Calculated properties

At the HSE06+D3 level, ordered AuAsSe<sub>0.75</sub>S<sub>0.25</sub> (P1) (remark: doubtful: the cell and its end members may not have kept one structure) shows a mixing energy relative to AuAsS and AuAsSe in the Pca21 structure of -1.282 meV per atom.